Simulation summary

Q: What does HSE06-D3(BJ)//r2SCAN+rVV10 give for tetrakis(dimethylamido)hafnium adsorbed on a full inhibitor layer of dichlorodimethylsilane (bound by SiMe2Cl2 + H* → SiC2H6Cl* + HCl; 2.8 per nm²) on amorphous SiO2 with 4.1 OH per nm² (1.45 nm² cell) (remark: not checked against measurements; one patch of a glass that a learned potential made; the slab has a lower form)?
A: The molecular ΔE_ads (negative for binding) is -0.75 eV.